formula; symmetry; case; method; result
Sc₄Zr₁₅N₂₀; R-3m; -; DFT-r2SCAN; ΔEf -1.92 eV/atom
AgCuReCl₆; P2₁; -; r2SCAN+rVV10; "ρ 4.73 g cm⁻³; energy above the convex hull of competing phases 26 meV/atom; atomisation energy per atom 3.37 eV/atom"
anti-bixbyite trimagnesium dinitride; -; Li incorporated on the Mg sublattice (LiMg); r2SCAN, against HSE06's band edges; "deepest defect level measured from the nearest band edge 0.85 eV; acceptor ionization energy 0.85 eV; classical carrier capture barrier ΔEb 1.23 eV; photon energy at the acceptor emission maximum 1.47 eV"
LiYMgBN₃; P3m1; -; DD-r2SCANH with spin-orbit coupling; calculated E_gap 4.30 eV